Task: estimate the HSE06+D3(BJ) result for 3R-Ta₂CS₂.
Answer: electronic DOS in a window of about ±0.2 eV centered on the Fermi energy 0.233 states/eV per atom

Q: What does OFR2 give for Nb3 Ta2 Ti2 (R3̄m, no. 166) (cell parameters taken from Ta₂W₃Ti₂)?
A: The electronic DOS in a window of about ±0.2 eV centered on the Fermi energy is 1.609 states/eV per atom.

Task: estimate the MS-PBEl result for eta-AuSn₄ (Ccce, no. 68) (remark: doubtful: the k-mesh, or the interpolation on it, may be too coarse).
Answer: electronic DOS in a window of about ±0.2 eV centered on the Fermi energy 0.418 states/eV per atom

Q: What does DFT-r2SCAN give for Ag1 Ir2 Rh3 (P3m1, no. 156) (+0.75% uniaxial deformation along [0001])?
A: The electronic DOS in a window of about ±0.2 eV centered on the Fermi energy is 1.235 states/eV per atom, the strain energy is 0.707 meV/atom and the uniaxial stress (+ tensile, − compressive) is 2.129 GPa.

Q: What does r2SCAN+rVV10 give for Ca3 Hg1 O1 (Pm3̄m, no. 221) (cell parameters taken from Ca₃ZnO)?
A: The electronic DOS in a window of about ±0.2 eV centered on the Fermi energy is 0.535 states/eV per atom.

Task: estimate the DFT-r2SCAN result for anti-CdCl2-type Y₂C (applied [112̄0]–[0001] shear of +1.12%).
Answer: electronic DOS in a window of about ±0.2 eV centered on the Fermi energy 0.760 states/eV per atom, mean carrier speed at the Fermi energy 2.257 10⁵ m/s, strain energy 0.144 meV/atom and shear component of the stress tensor 0.172 GPa

Q: What does vdW-DF3-opt2 give for Cu1 Hg7 (I4/mmm, no. 139)?
A: The electronic DOS in a window of about ±0.2 eV centered on the Fermi energy is 0.302 states/eV per atom.

Q: What does DFT-PBEsol give for Cu6 Ge1 Sc2 (C2/m, no. 12) (+3% strain along [100], no Poisson relaxation)?
A: The electronic DOS in a window of about ±0.2 eV centered on the Fermi energy is 0.566 states/eV per atom and the uniaxial stress (+ tensile, − compressive) is 5.757 GPa.

Q: What does r2SCAN-L give for Au4 Ca2 Ga1 Ge3 (P4̄m2, no. 115)?
A: The electronic DOS in a window of about ±0.2 eV centered on the Fermi energy is 0.417 states/eV per atom.

Q: What does SCAN give for Ta8Re (I4/mmm)?
A: The electronic DOS in a window of about ±0.2 eV centered on the Fermi energy is 1.055 states/eV per atom.

Q: What does vdW-DF-cx give for N1 S3 Sn1 (R3̄, no. 148) (-3.6% uniaxial deformation along [112̄0])?
A: The electronic DOS in a window of about ±0.2 eV centered on the Fermi energy is 0.230 states/eV per atom.

Task: estimate the DFT-PBEsol result for ordered Ba₀.₅Sr₀.₅Al₂Ge₂ (Cmmm, no. 65) (applied [100]–[001] shear of +3%).
Answer: electronic DOS in a window of about ±0.2 eV centered on the Fermi energy 0.212 states/eV per atom and shear component of the stress tensor 0.637 GPa

Q: What does HLE17 give for Au2 Ge1 Te3 (Imm2, no. 44)?
A: The electronic DOS in a window of about ±0.2 eV centered on the Fermi energy is 0.237 states/eV per atom.

Task: estimate the HSEsol result for Mo1 Nb7 (I4/mmm, no. 139).
Answer: electronic DOS in a window of about ±0.2 eV centered on the Fermi energy 0.991 states/eV per atom, elastic constant C13 154.2 GPa and elastic constant C33 298.4 GPa

Task: estimate the BEEF-vdW result for Mg2 O1 Sc6 (Fm3̄m, no. 225).
Answer: electronic DOS in a window of about ±0.2 eV centered on the Fermi energy 1.069 states/eV per atom, shear modulus (VRH average) 41.34 GPa, aggregate Young's modulus Y (VRH) 101.6 GPa, elastic constant C11 97.80 GPa, elastic constant C12 44.63 GPa and elastic constant C44 55.57 GPa

Q: What does DFT-PBEsol give for ordered Ta₀.₂₅Nb₀.₇₅As₀.₅P₀.₅ (C2, no. 5) (+4.5% biaxial (001) strain at constant perpendicular cell length)?
A: The electronic DOS in a window of about ±0.2 eV centered on the Fermi energy is 0.189 states/eV per atom, the strain energy is 84.89 meV/atom and the avg. in-plane stress (+ = tension) is 16.77 GPa.